At the r2SCAN meta-GGA level, KRbCd2Ir2Cl12 in C2, #5 (+1% axial strain in the [100] direction) shows a longest center-to-vertex distance in the Rb coordination polyhedron of 3.259 Å.

According to SCAN+rVV10, ZrNi7 in P-6m2, #187 has a net magnetic moment μ of 0.29 μ_B/atom.

At the HSE06+BSE level, K2ZrF6 in P-62m shows an EB of the lowest-lying direct exciton of 2.808 eV, a first bright exciton energy EX of 7.122 eV and an index of refraction at 589 nm (excitons included) of 1.599. Measurements on K2ZrF6 (monoclinic, C2/c) find a refractive index of 1.466 (at 589 nm).

According to DFT-LDA, PtAuPb2 in R-3m, #166 has a density of states within about 0.2 eV of the Fermi energy of 0.430 states/eV per atom and a ⟨vF⟩ of 10.26 10⁵ m/s.

At the r2SCAN meta-GGA level, CsScS2 in P6_3/mmc, #194 shows an atomic volume of 25.9 A^3/atom.

According to SevenNet-0 (machine-learned potential), Cd7HgS6Se2 in P3m1, #156 has a bulk modulus of 48 GPa.

At the r²SCAN+rVV10 level, Nb2Ni in Cmmm (Cmmm order) shows an atomic volume of 15.3 A^3/atom.

At the r2SCAN meta-GGA level, Cd3S2Te in P-3m1, #164 shows a calculated density of 6.420 g cm⁻³, a mean nearest-neighbor separation of 2.810 Å, a unit-cell edge length a of 3.996 Å, a lattice parameter c of 19.79 Å and a mean distance d_avg of the 6 nearest atoms from the Cd site of 2.839 Å.

At the CHGNet 0.3.0+D3(BJ) (machine-learned potential) level, Ag2SnWO6 in R3 shows an elastic tensor component C11 of 146.7 GPa, an elastic tensor component C12 of 95.43 GPa, an elastic tensor component C13 of 54.05 GPa, an elastic tensor component C33 of 65.66 GPa and an elastic tensor component C44 of -1.00 GPa.

At the GW (G0W0@r²SCAN) level, Zn3P2O8 in P-1 shows a calculated band gap of 6.06 eV.

According to DFT (PBEsol), Ti3Co5Al2 in P4/mmm, #123 has an atomic volume of 12.1 A^3/atom.

According to OFR2, MnCo2Zn in Fm-3m has a net magnetic moment μ of 0.84 μ_B/atom.

At the r²SCAN+D3(BJ) level, Cs2AuBi in Cmcm, #63 shows a heat of formation of -0.53 eV/atom.

At the DFT (PBEsol) level, a two-dimensional structure of AmOI (remark: doubtful) shows a density of states within about 0.2 eV of the Fermi energy of 1.782 states/eV per atom and a near-EF spin polarization of 100 %.

At the TASK level, BaSrScFeO6 in F-43m, #216 (remark: not the ground state) shows a maximum spin magnetic moment on a single atom of 2.787 μ_B.

According to GW (G0W0@PBEsol), Be2Hf in P6/mmm, #191 (+2.25% axial strain in the [11-20] direction) has a density of states within about 0.2 eV of the Fermi energy of 0.517 states/eV per atom and a ⟨vF⟩ of 5.270 10⁵ m/s.

At the DFT (PBEsol) level, WZnAl2 in I-4m2, #119 shows a unit-cell edge length a of 3.695 Å, a lattice parameter c of 8.450 Å, a calculated density of 8.726 g cm⁻³ and a mean nearest-neighbor separation of 2.613 Å.

According to DFT (PBEsol), Ca2CdTe3 in Immm, #71 has a calculated density of 5.297 g cm⁻³, a mean nearest-neighbor separation of 3.068 Å, a unit-cell edge length a of 4.398 Å, a lattice constant b of 6.243 Å, a lattice parameter c of 13.14 Å and a mean distance d_avg of the 6 nearest atoms from the Cd site of 3.058 Å.

At the HSE06 hybrid DFT level, RhNi3Al4 in P4/mmm, #123 shows a heat of formation of -0.85 eV/atom.

At the DFT-LDA level, Ca2Ti2O5 in P4/mmm, #123 shows a density of states within about 0.2 eV of the Fermi energy of 0.352 states/eV per atom.

At the PET-OMat-S (machine-learned potential) level, UAu2 in P6/mmm (remark: not the ground state) shows a lowest ω_opt(Γ) (< 0 if imaginary) of 61.17 cm-1.

According to optB86b-vdW, Na2MgH4 in I4/mmm, #139 has a calculated band gap of 3.62 eV.

According to r²SCAN+D3(BJ), CaAt2 in P-3m1, #164 (+2% isotropic strain within the (0001) plane) has an atomic volume of 44.6 A^3/atom.

According to DFT (PBEsol), TiAg2Al5 in I4/mmm, #139 has a calculated band gap of 0.00 eV.